PET-OMat-S (machine-learned potential) predicts that InN₂SiTi₄ (#187) has an atomic volume of 13.5 Å³/atom.

MS0 gives LaNi₂P₂ (#139) (at 5 GPa) a density of states within about 0.2 eV of the Fermi energy of 0.350 states/eV per atom.

HSE06 hybrid DFT gives PtRu₃Sc₂ (#166) a ΔE_f of -0.63 eV atom⁻¹.

HSE06 hybrid DFT predicts that AlHf₂N (#166) has a bulk modulus B of 160 GPa.

HSE06 hybrid DFT predicts that Au₂S (#224) (+1.6% uniaxial strain along [111]) has a calculated minimum direct band gap of 2.997 eV, an E(ε) − E(0) of 0.454 meV/atom and a longitudinal stress in uniaxial tension (+) or compression (−) of 0.374 GPa.

MS-B86bl predicts that AgInMgNi (#216) has a density of states within about 0.2 eV of the Fermi energy of 0.389 states/eV per atom and a Fermi velocity averaged over the Fermi surface of 8.742 10⁵ m/s.

r2SCAN meta-GGA gives HfS₄Se₂V₂ (#164) a density of states within about 0.2 eV of the Fermi energy of 0.346 states/eV per atom, a spin polarization around the Fermi energy of 85.23 % and a largest atomic spin magnetic moment of 1.315 Bohr magnetons.

HSE06 hybrid DFT predicts that AlAs₄GaMgSn (#82) (at 3 GPa) has a lattice constant a of 5.769 Å, a c of 11.59 Å, a density of 4.646 g/cm^3, an average nearest-neighbor distance of 2.474 Å, a shortest Sn nearest-neighbour distance of 2.575 Å and a largest Sn–ligand distance in the first coordination shell of 2.575 Å.

r2SCAN meta-GGA predicts that Al₇Cu (#2) has a density of states within about 0.2 eV of the Fermi energy of 0.333 states/eV per atom.

HSE06 hybrid DFT predicts that Se₆SnTiZr (#146) has a calculated minimum direct band gap of 1.046 eV and a direction-averaged hole mass m_h (harmonic mean) of 0.492 mₑ.

DFT (PBEsol) gives HgNa₂S₂ (#139) (on the lattice of Na2HgSe2) a lowest zone-center optical phonon frequency (negative if imaginary) of 35.79 cm-1, a mean electronic dielectric constant ε_∞ of 3.777, a n_∞ (orientational average) of 1.944 and an optical anisotropy Δn (n_e − n_o) of 0.434.

PET-MAD-S 1.6 (machine-learned potential) gives Hf₃S₂Se (#63) a ΔE_f of -1.43 eV atom⁻¹.